Computed values

| formula | symmetry | system | functional | remark | result |
|---|---|---|---|---|---|
| Al5P4As | I-4m2 | at 2 GPa | DFT-r2SCAN | - | minimum optical phonon frequency ω_min at the Γ point (imaginary modes negative) 93.62 1/cm; average κ_L at 300 K 55.32 W/m·K; lattice contribution to the thermal conductivity normal to the c axis at 300 K 65.44 W/m·K; κ_l,avg (300 K, no isotope scattering) 55.32 W/m·K |
| Al2Ti | P6/mmm | - | DFT-HSE06 | - | minimum optical phonon frequency ω_min at the Γ point (imaginary modes negative) 106.6 1/cm |
| Au2RaCl6 | Immm | - | DFT-r2SCAN | - | minimum optical phonon frequency ω_min at the Γ point (imaginary modes negative) 10.23 1/cm |
| PbPd2Mn | Fm-3m | - | optPBE-vdW | - | minimum optical phonon frequency ω_min at the Γ point (imaginary modes negative) 88.88 1/cm |
| LaCO3F | P-62m | - | DFT-PBEsol | - | minimum optical phonon frequency ω_min at the Γ point (imaginary modes negative) 53.33 1/cm; average high-frequency dielectric constant 3.364; static refractive index n(0) averaged over directions 1.834; refractive index difference n_e − n_o 0.139 |
| CsKIn2Pb2 | P4mm | +2.25% shear strain between [100] and [001] | DFT-r2SCAN | - | minimum optical phonon frequency ω_min at the Γ point (imaginary modes negative) 25.20 1/cm |
| La2AuAg3 | Pmm2 | at 2 GPa | DFT-r2SCAN | - | minimum optical phonon frequency ω_min at the Γ point (imaginary modes negative) 53.46 1/cm |
| HgMgS2 | Pmc21 | - | DFT-PBEsol | - | minimum optical phonon frequency ω_min at the Γ point (imaginary modes negative) 24.27 1/cm |
| W2TaVC2 | Cm | - | DFT-PBEsol | - | minimum optical phonon frequency ω_min at the Γ point (imaginary modes negative) 120.9 1/cm; e-ph coupling constant 0.488; 300 K electron mean free path 4.678 nm |
| nickel germanide (NiGe) | P4/nmm | constrained to the NiSi lattice | DFT-r2SCAN | - | minimum optical phonon frequency ω_min at the Γ point (imaginary modes negative) 158.7 1/cm |
| AlCo2Ta | Fm-3m | -1.5% axial strain in the [110] direction | SevenNet-0 (machine-learned potential) | - | minimum optical phonon frequency ω_min at the Γ point (imaginary modes negative) 57.76 1/cm |
| ScPdCoIn | F-43m | - | DFT-r2SCAN | - | minimum optical phonon frequency ω_min at the Γ point (imaginary modes negative) 139.3 1/cm |
| RuGe2 | C2/m | - | PET-OMAD-S (machine-learned potential) | - | minimum optical phonon frequency ω_min at the Γ point (imaginary modes negative) 117.0 1/cm |
| dolomite-type BaB2SnO6 | - | -1% (0001) biaxial strain | DFT-PBEsol | - | minimum optical phonon frequency ω_min at the Γ point (imaginary modes negative) 88.48 1/cm; average high-frequency dielectric constant 3.296; static refractive index n(0) averaged over directions 1.816; refractive index difference n_e − n_o -0.109 |
| Al2Pt2Ir | P-3m1 | P = 5 GPa | PET-OMAD-S (machine-learned potential) | - | minimum optical phonon frequency ω_min at the Γ point (imaginary modes negative) 127.0 1/cm |
| Na6OPo2 | P-3m1 | - | DFT-r2SCAN | - | minimum optical phonon frequency ω_min at the Γ point (imaginary modes negative) 56.08 1/cm; average high-frequency dielectric constant 5.121; static refractive index n(0) averaged over directions 2.263 |
| TaScMg2O6 | R3 | +1.5% (0001) biaxial strain | DFT-r2SCAN | - | minimum optical phonon frequency ω_min at the Γ point (imaginary modes negative) 193.4 1/cm; average high-frequency dielectric constant 4.015; static refractive index n(0) averaged over directions 2.004; refractive index difference n_e − n_o -0.047 |
| Zn3HgSe2Te2 | P3m1 | -1.5% axial strain in the [11-20] direction | DFT-PBEsol | - | minimum optical phonon frequency ω_min at the Γ point (imaginary modes negative) 20.06 1/cm |
| AlNb4SiC2 | P-6m2 | - | MACE-MPA-0 (machine-learned potential) | - | minimum optical phonon frequency ω_min at the Γ point (imaginary modes negative) 82.09 1/cm |
| Ag3BaSi | R3m | - | DFT-PBEsol | - | minimum optical phonon frequency ω_min at the Γ point (imaginary modes negative) -25.86 1/cm |
| RhYLiSb | F-43m | - | optB88-vdW | - | minimum optical phonon frequency ω_min at the Γ point (imaginary modes negative) 125.9 1/cm |
| RhAlI6 | C2 | - | rVV10 | - | minimum optical phonon frequency ω_min at the Γ point (imaginary modes negative) 51.14 1/cm |
| SnLiKS2 | C2/m | P = 2 GPa | DFT-r2SCAN | - | minimum optical phonon frequency ω_min at the Γ point (imaginary modes negative) 29.25 1/cm |
| Al2BaSi2 | P-3m1 | - | PET-OMat-S (machine-learned potential) | - | minimum optical phonon frequency ω_min at the Γ point (imaginary modes negative) 79.46 1/cm |
| cubic calcium stannate | - | - | rigid-ion Morse (force field) | - | minimum optical phonon frequency ω_min at the Γ point (imaginary modes negative) -37.83 1/cm |
| manganese tungstate (MnWO4) | P-1 | - | DFT-HSE06 | not the ground state | minimum optical phonon frequency ω_min at the Γ point (imaginary modes negative) 84.72 1/cm |
| Cs3TaSeTe3 | R3m | - | DFT-r2SCAN | - | minimum optical phonon frequency ω_min at the Γ point (imaginary modes negative) 28.04 1/cm; average high-frequency dielectric constant 3.984; static refractive index n(0) averaged over directions 1.996 |
| CaLi2Si | F-43m | - | DFT-PBEsol | - | minimum optical phonon frequency ω_min at the Γ point (imaginary modes negative) 182.7 1/cm; refractive index difference n_e − n_o 0.000 |
| IrPt5Ge2Si | Amm2 | - | DFT-PBEsol | - | minimum optical phonon frequency ω_min at the Γ point (imaginary modes negative) 55.26 1/cm; e-ph coupling constant 0.423; 300 K electron mean free path 5.970 nm |
| Hg2MgTe3 | Imm2 | - | DFT (LDA) | - | minimum optical phonon frequency ω_min at the Γ point (imaginary modes negative) 24.24 1/cm |
| Ni2AuGa | P4/mmm | -2.4% biaxial strain in the (001) plane | PET-OMat-S (machine-learned potential) | - | minimum optical phonon frequency ω_min at the Γ point (imaginary modes negative) 88.43 1/cm |
| CdScLaMg | F-43m | +2% [100] uniaxial strain, lateral dimensions fixed | DFT-PBEsol | - | minimum optical phonon frequency ω_min at the Γ point (imaginary modes negative) 91.57 1/cm |